Computed values

Au self-diffusion along the Σ7 (321)[-111] symmetric tilt grain boundary in fcc Au; r2SCAN (remark: this method missed its lab check; may depend on the cell's width); Em(Au_i) along [14̄5], self-interstitial 0.38 eV